Calculated properties

Crystal & Space group & System & Method & Result \\
\hline
Hg1 Sn1 Sr2 & I4/mmm & - & PET-MAD-S 1.6 (machine-learned potential) & V/N 32.0 A^3/atom \\
2H-tungsten diselenide & - & Cl substituting for Se (Cl$_{\mathrm{Se}}$), 1 in 16 & GGA-PBEsol & theoretical gap between the highest occupied and lowest unoccupied levels 0.000 eV \\